Simulation summary

| crystal | space group | functional | result |
|---|---|---|---|
| PbN2I2 | C2/m | r2SCAN+rVV10 | lead 6s occupation number per atom 2.0; occupied Pb 6s band center relative to the valence band maximum -6.68 eV; lead 6p occupation number per atom 1.6; occupied Pb 6p band center relative to the valence band maximum -2.85 eV; nitrogen 2p occupation number per atom 3.0; occupied N 2p band center relative to the valence band maximum -5.34 eV |
| TiNbFe$_{4}$ | F-43m, #216 | r2SCAN | titanium 3d occupation number per atom 2.8; titanium 3d band centre (filled states only, Fermi level at zero) -2.10 eV; niobium 4d occupation number per atom 4.4; niobium 4d band centre (filled states only, Fermi level at zero) -2.68 eV; iron 3d occupation number per atom 6.7; iron 3d band centre (filled states only, Fermi level at zero) -2.75 eV |